Computed values

Crystal	Space group	Case	Method	Remark	Result
O interstitial in amorphous In-Ga-Zn-O (In:Ga:Zn = 4:2:3)	-	mean of the values at the individual sites	DD-PBE0 + transition-state theory with r²SCAN prefactors	a learned potential made the glass; not checked against measurements; it may sooner change its charge at some sites; a lower hop is often missed	log10 of the lowest-barrier hop rate per second, charge -2, spare oxide ion moving on, at 100 °C 4.4; log10 of the lowest-barrier hop rate per second, charge -2, spare oxide ion moving on, at 250 °C 6.8; log10 of the lowest-barrier hop rate per second, charge -2, spare oxide ion moving on, at 400 °C 8.2
amorphous InGaZnO4 with 6.9 OH per nm²	-	band of the antisymmetric deformation of CH3 bonded to Al (4 modes per cell) at the reacting site after the step O-H* + AlMe3 → O-AlMe2* + CH4, 1.2 nm² cell	r²SCAN+rVV10	such values missed their lab check in r2SCAN+rVV10; one small patch, and a learned potential made the glass; the product may have lower forms	harmonic wavenumber of the lowest mode in the band 1433 cm-1; ν̃_harm of the band's highest-wavenumber component 1459 cm-1
amorphous phase of In-Ga-Zn-O with 3:2:1 cation stoichiometry	-	O atom (bonded to 3 In and 1 Zn; 3.59 Å from the defect) at an O vacancy (charge +2; the missing O was bonded to 1 In, 1 Ga and 2 Zn; nearest metals In at 2.2 Å, Zn at 2.3 Å, Ga at 2.5 Å, Zn at 2.6 Å and In at 3.6 Å)	HSE06 on r²SCAN geometries	such values missed their lab check; a learned potential made the glass; includes a lasting rearrangement of the glass	¹⁷O quadrupolar coupling constant C_Q 2.76 MHz
bare Rh(111)	-	ordered monolayer of the amine C8H19N (R-NH2 → RNH2*, R = octyl), 5.36 molecules per nm², 1 per cell	optB88-vdW on rev-vdW-DF2 geometries	not checked against measurements; noisy by about 0.05 eV	WF of the uncoated surface 5.46 eV
platinum silicide	Pnma	unsupported nanowire of diameter 0.95 nm with its axis along [001], made, 28 atoms per unit cell, composition Pt14Si14	r2SCAN	-	fractional coordination loss 1 − ⟨Z⟩/Z_bulk of the ideal cut (neighbors within 2.9 Å) 28 %; undercoordinated atom fraction (as cut, before relaxation) 75 %
zinc-blende GaP	F-43m	interstitial Al, charge +1, no free-carrier scattering, 1e20 defects/cm³	HSE06 (partly with r²SCAN force constants) + T-matrix and Boltzmann transport	the same calculation in r2SCAN missed its lab check on dopants that give free carriers; the defect's scattering is probably a little low	mean phonon scattering rate at 0.5 THz due solely to defect-induced IFC changes 0.018 ns⁻¹; mean phonon scattering rate at 1 THz due solely to defect-induced IFC changes 0.39 ns⁻¹; mean phonon scattering rate at 1.5 THz due solely to defect-induced IFC changes 4.9 ns⁻¹; mean phonon scattering rate at 2 THz due solely to defect-induced IFC changes 150 ns⁻¹; mean phonon scattering rate at 3 THz due solely to defect-induced IFC changes 95 ns⁻¹
gaseous Sb(N(CH3)2)2(HCOO)	-	-	ωB97X-D3(BJ)	-	molecular dipole moment 1.70 D
product-side complex on the gas-phase ligand-exchange pathway from InH2(CH3) + AlH3 to InH3 + AlH2(CH3)	-	2S+1 = 1	PW6B95-D3(BJ)//ωB97X-D3(BJ)	not checked against measurements	ΔH(298 K) relative to separated reactants -143.3 kJ/mol
copper dialuminide	I4/mcm	F atoms dispersed at random in the lattice interstices, 6.2 defects per 100 lattice sites	PBEsol	-	mass per unit volume 4.42 g cm⁻³; volume change relative to the perfect crystal with the same number of lattice sites (uncertainty at least 0.5 percentage points) 4.8 %
cubic indium oxide	-	pair made of nitrogen at the oxygen position and magnesium at the indium position, charge +1, spin 1/2, on the In site with 6 O at a mean 2.19 Å, about C1 symmetry, nucleus: N with 1 O at 1.37 Å, 2 In at 2.27 to 2.29 Å and 1 Mg at 2.34 Å, part of the defect and with the most spin	DD-PBE0 on HSE06 geometries	-	¹⁴N Fermi contact hyperfine constant 28.2 MHz; axial part b of the ¹⁴N hyperfine interaction (A∥ = a_iso + 2b) 34.6 MHz; ¹⁴N quadrupole coupling constant e²qQ/h -5.70 MHz; Voronoi spin population of the atom 0.677 electrons
an O vacancy near the interface of SiO2 on the polar faces of Al0.25Ga0.75N	-	2.7 Å into the amorphous SiO2 from interface 2, the N face, (000-1), of Al0.25Ga0.75N against SiO2, at a site bonded to 2 Si	HSE06	one site in one model	net spin polarization N↑ − N↓ in charge state +1 1 μB; d_min(Si–Si) across the vacancy, q = +1 3.57 Å; maximum on-site spin moment from Hirshfeld partitioning, on Si, charge state +1 0.64 μB
perovskite BaTiO3 with 2 K for Ba and 2 Ta for Ti in 8 formula units	-	one quasi-random cell, stress-free, space group Cm, pseudocubic axes a ≤ b ≤ c	r²SCAN+rVV10	not checked against measurements; the cell is polar, so this may be a frozen ferroelectric's response; includes local shifts around the defects	point-charge polarization with formal ionic charges 18.5 μC/cm²
amorphous ternary oxide containing indium and zinc in a mole ratio of 1 to 1	-	metal with a share of the trapped electrons at an O vacancy holding one H (charge -1; with two electrons trapped on metals)	r²SCAN ΔSCF	not checked against measurements; a learned potential made the glass; most sites may ionize in a larger cell; some sites aren't minima in HSE06; most sites are probably less stable than at charge +1	1-standard-deviation spread of the In 3d XPS chemical shift over the 20 sites at which that atom is indium 0.26 eV
TiBr4 adsorbed on Si-terminated C54-TiSi2(111) precovered with 8.8 CH3 per nm²	-	1.36 nm² cell	RPBE//rev-vdW-DF2	the same calculation in rev-vdW-DF2 missed its lab check on clean surfaces; the surface itself rearranges; may include a further rebuilding of the surface	adsorption energy E_ads (negative = bound) 0.11 eV
ordered In0.5Al0.5P	P-4m2	rhenium at the aluminum position	HSE06	-	closest rhenium–phosphorus distance, charge state +2 2.30 Å; displacement of Re from the lattice site in charge state +2 0.01 Å; closest rhenium–phosphorus distance, charge state +1 2.31 Å; displacement of Re from the lattice site in charge state +1 0.01 Å; closest rhenium–phosphorus distance, charge state 0 2.31 Å; displacement of Re from the lattice site in charge state 0 0.01 Å
the gas-phase oxidative addition Pt(CH3)2 + H2S → PtH(CH3)2(SH)	-	-	ωB97X-D3(BJ)	-	activation entropy ΔS‡ at 298 K and 1 bar for the singlet pathway from isolated reactants -145.6 J/(mol K); ZPE correction to the singlet barrier height measured from the isolated reactants 4.5 kJ/mol
Si0.5Ge0.5(100)-(2×1):H surface (initially one H per dimer atom) with HCl added at a coverage of 3.3 nm⁻²	-	recoil ejection of Cl from the surface, T = 0 K, cell area A = 1.22 nm², outward recoil ⊥ surface, outermost Cl bound to 1 surface Si	r2SCAN	not checked against measurements	energy to remove a neutral Cl atom to infinity without relaxation 4.44 eV
Cl-covered (6.9 atoms/nm²), Ni/Si-terminated NiSi(111) surface with one H adatom added	-	lateral cell area: 1.16 nm²	rev-vdW-DF2	the layer rearranges into a higher form than its reference, and a lower one may exist	adsorbate net charge from Bader charge analysis -0.59 e; adsorption-induced work function change -0.04 eV; ω_max of the adsorbate (harmonic) 2020 cm-1
C	Fd-3m	Y on C's site, net spin 0 μB at charge +1 and 1 μB at charge 0	r2SCAN	the spin is unsure; may be a broken-symmetry spin state; from an extrapolated curve; such barriers missed their lab check, and real ones can be far lower	Eb,p (classical, CC diagram, q = 0 before capture) 1.26 eV
gallium arsenide	F-43m	Se_As at the As core of the 90° Shockley partial dislocation, Burgers vector 1/6⟨112⟩, line along ⟨110⟩, glide plane (111), core structure: glide set, with the double-period reconstruction, one defect per 16.0 Å of line	r2SCAN	-	shortest interatomic distance to Se at the core in charge state -1 2.42 Å; net atomic charge of Se at the dislocation core from Löwdin population analysis, charge state -1 -0.10 e; distance of the lowest-energy site from the dislocation core centre, charge state -1 0.8 Å; excess Voronoi volume, in the undecorated dislocation core, of the lowest-energy site for defect charge -1 2.9 %
adsorbate-free rutile-type TiO2(110)	-	ordered monolayer of the phosphonic acid C2H7O3P (R-PO(OH)2 → RPO3H* + H*, R = ethyl, H* on a surface anion), surface density 3.49 molecules per nm², 2 in each cell	rev-vdW-DF2	not checked against measurements; sensitive to the slab's thickness; protons moved, so the layer isn't quite the equation's product	energy change per molecule on reaction of the gas with the uncoated surface (negative if energy is released) -2.44 eV; grafting energy per unit area from the vapour onto the ungrafted surface (negative = favourable) -8.5 eV/nm²
SiC	F-43m	in compression along [110], other stresses relaxed	r2SCAN	past the first instability in r2SCAN; on a coarse k-mesh that may miss the band edges	energy gap Eg at the strain of maximum r2SCAN stress 0.00 eV
(CH3)2NNH2(ads) → N(CH3)2(ads) + NH2(ads) on F-covered Mo(110), initial F coverage 10.7 atoms nm⁻²	-	lateral cell area: 1.12 nm²	harmonic transition-state theory on r²SCAN+rVV10//rev-vdW-DF2	the same calculation in rev-vdW-DF2 missed its lab check on clean surfaces' barriers; the layer has a lower arrangement that the search missed; the layer rearranges into a higher form than its reference, and a lower one may exist; any barrier to entering the layer is left out; may be too fast, as any rise to the separated fragments isn't counted	log10 γ (reaction probability per gas-phase collision with the surface, no blocking by the layer, 300 °C) 0.0
rhodium aluminide	Pm-3m	tensile loading in the [111] direction, uniaxial stress state	r2SCAN	past the first instability in r2SCAN	shortest interatomic distance d(Rh–Al) at the highest stress for pairs that were neighbours before straining 2.53 Å; max. Rh-Al interatomic distance at max. stress (zero-strain neighbor list) 3.16 Å; smallest rhodium–rhodium separation at maximum stress between atoms that were neighbours at zero strain 3.12 Å; maximum Rh-Rh distance at maximum stress among pairs that are neighbors at zero strain 3.12 Å; smallest aluminum–aluminum separation at maximum stress between atoms that were neighbours at zero strain 3.12 Å; maximum Al-Al distance at maximum stress among pairs that are neighbors at zero strain 3.12 Å
planar-constrained hexagonal h-GaN with 16.7% of the cations replaced by Ca and 16.7% by Hf	-	epitaxially strained to the (0001) plane of the wurtzite phase at +2% biaxial strain, single Ga32Ca8Hf8N48 SQS	LDA	not checked against measurements	lattice parameter a 3.384 Å; unit-cell dimension along the c axis 4.756 Å
GeS2 in non-crystalline form	-	reaction S-S + HCl → S-Cl + H-S of one molecule with one S-S bond, at one 2.06 Å bond picked for a low transition state, with the attacked S bonded to 1 S and 1 Ge, and the leaving S to 2 S at an angle of 107° to the bond	r²SCAN on r²SCAN+rVV10 geometries	barely checked against measurements; a learned potential made the glass; probably about 0.2 eV too low, to judge by coupled cluster on molecules; the highest of 3 saddles; a higher saddle may lie on the way	E(TS) − E(free molecule) − E(empty glass) 1.34 eV; reaction barrier measured from the molecule's most stable state beside the bond 1.24 eV
bare RuAl(110)	-	ordered monolayer of the amine C10H6F17N (R-NH2 → RNH2*, R = 1H,1H,2H,2H-perfluorodecyl), 3.19 molecules per nm², 2 per cell	optB88-vdW on rev-vdW-DF2 geometries	not checked against measurements; r2SCAN+rVV10's magnetism here may be an artefact; noisy by about 0.05 eV	WF of the uncoated surface 4.92 eV
gas-phase ligand exchange between Co(CH2CHCH2)(CO)3 and SiH(CH3)3 to form CoH(CO)3 and Si(CH2CHCH2)(CH3)3	-	-	CCSD(T)//ωB97X-D3(BJ)	not checked against measurements; a large T1 diagnostic	enthalpy change of the reaction at 298 K 94.2 kJ/mol
Al3O3N in non-crystalline form	-	reaction Al-O + H2 → Al-H + H-O of one molecule with one Al-O bond, single representative site, d(Al–O) = 1.76 Å, attacked Al coordination: 2 O + 2 N, leaving O coordination: 3 Al, ∠Al–O–Al = 93° and 137° to the breaking bond	PBE0-D3(BJ) on r²SCAN+rVV10 geometries	not checked against measurements; a learned potential made the glass; the search is unsure in glasses with a metal	energy of the pre-reaction complex relative to the gas-phase molecule and the bare glass 0.48 eV
clean (111) surface of Ir	-	reaction MoO2Cl2 → MoO2Cl* + Cl* (dissociative adsorption), lateral cell area of 1.02 nm²	rev-vdW-DF2//r²SCAN+rVV10	r2SCAN+rVV10 missed its lab check on barriers; a higher saddle may lie on the way; the saddle covers only a later part of the step; the saddle covers only part of the step	activation energy for the back reaction 0.16 eV
the reaction Hf(NH3)Cl* → Hf(HCl)(NH2)* on Hf/N-terminated HfN(100)	-	-	harmonic transition-state theory on optB88-vdW//rev-vdW-DF2	the same calculation in rev-vdW-DF2 missed its lab check on barriers; the path's real top is probably higher; probably too high; only an estimate, as no saddle converged; a reactant or product has no intact minimum	base-10 logarithm of the forward reaction rate constant in s⁻¹ at 200 °C -3.6; base-10 logarithm of the forward reaction rate constant in s⁻¹ at 300 °C -0.7; base-10 logarithm of the forward reaction rate constant in s⁻¹ at 400 °C 1.3
hydroxylated α-cristobalite SiO2(101) (single silanols, 4.9 OH/nm²)	-	O atom (in CH3AlClO3; bonded to H and O; accepting an H bond from O, donating an H bond to O) of the adsorbed product of the step O-AlMeCl* + O3 → O-AlCl(CH2-OOOH)* (earlier: AlMe2Cl monomer binds at O-H and loses Me as CH4), coverage 0.61 × 10¹⁴ cm⁻²	HSE06 ΔSCF on r²SCAN+rVV10 geometries	not checked against measurements; the product may have lower forms; less sure, as electrons probably drifted into a level that the hole pulls down	O 1s BE shift (reference: O attached to O in O3 vapor) -2.09 eV